DFT results

We ran r2SCAN + SOC on RbLiHgF4 (space group P21/m) and found that its spin splitting of the valence band is 0.00 meV, its linear-in-k valence-band spin-splitting parameter is 0.00 eV Å, its spin-orbit-induced spin splitting in the conduction band is 0.00 meV and its conduction band spin splitting parameter α_c is 0.00 eV Å.
We ran r2SCAN + SOC on YSiBO5 (space group P3_1) and found that its spin splitting of the valence band is 0.00 meV and its spin-orbit-induced spin splitting in the conduction band is 0.00 meV.
We ran r2SCAN + SOC on UGeSe4 (space group P2/m) and found that its spin splitting of the valence band is 0.00 meV, its linear-in-k valence-band spin-splitting parameter is 0.00 eV Å, its spin-orbit-induced spin splitting in the conduction band is 0.00 meV and its conduction band spin splitting parameter α_c is 0.00 eV Å.
When Ca3ZnO4 (space group P4/mmm) is calculated with r2SCAN + SOC, the spin splitting of the valence band is 0.00 meV, the linear-in-k valence-band spin-splitting parameter is 0.00 eV Å, the spin-orbit-induced spin splitting in the conduction band is 0.00 meV and the conduction band spin splitting parameter α_c is 0.00 eV Å.
When Ba3Br5Cl (space group C2/c) is calculated with r2SCAN + SOC, the spin splitting of the valence band is 0.00 meV, the linear-in-k valence-band spin-splitting parameter is 0.00 eV Å, the spin-orbit-induced spin splitting in the conduction band is 0.00 meV and the conduction band spin splitting parameter α_c is 0.00 eV Å.
We ran r2SCAN + SOC on PtIn8O8 (space group Fm-3m) and found that its spin splitting of the valence band is 0.00 meV, its linear-in-k valence-band spin-splitting parameter is 0.00 eV Å, its spin-orbit-induced spin splitting in the conduction band is 0.00 meV and its conduction band spin splitting parameter α_c is 0.00 eV Å.
When TlAcF4 (space group I4_1/amd) is calculated with r2SCAN + SOC, the spin splitting of the valence band is 0.00 meV, the linear-in-k valence-band spin-splitting parameter is 0.00 eV Å, the spin-orbit-induced spin splitting in the conduction band is 0.00 meV and the conduction band spin splitting parameter α_c is 0.00 eV Å.
When NaAu(IO3)4 (space group P1) is calculated with r2SCAN + SOC, the spin splitting of the valence band is 71 meV and the spin-orbit-induced spin splitting in the conduction band is 44 meV.
When CsRbMoO4 (space group P2_1/m) is calculated with r2SCAN + SOC, the spin splitting of the valence band is 0.00 meV, the linear-in-k valence-band spin-splitting parameter is 0.00 eV Å, the spin-orbit-induced spin splitting in the conduction band is 0.00 meV and the conduction band spin splitting parameter α_c is 0.00 eV Å.
We ran r2SCAN + SOC on LaB2O4Cl (space group P-1) and found that its spin splitting of the valence band is 0.00 meV, its linear-in-k valence-band spin-splitting parameter is 0.00 eV Å, its spin-orbit-induced spin splitting in the conduction band is 0.00 meV and its conduction band spin splitting parameter α_c is 0.00 eV Å.
We ran r2SCAN + SOC on CaZrTi2O7 (space group P-1) and found that its spin splitting of the valence band is 0.00 meV, its linear-in-k valence-band spin-splitting parameter is 0.00 eV Å, its spin-orbit-induced spin splitting in the conduction band is 0.00 meV and its conduction band spin splitting parameter α_c is 0.00 eV Å.
We ran r2SCAN + SOC on C5H9NO4 (space group Ibam) and found that its spin splitting of the valence band is 0.00 meV, its linear-in-k valence-band spin-splitting parameter is 0.00 eV Å, its spin-orbit-induced spin splitting in the conduction band is 0.00 meV and its conduction band spin splitting parameter α_c is 0.00 eV Å.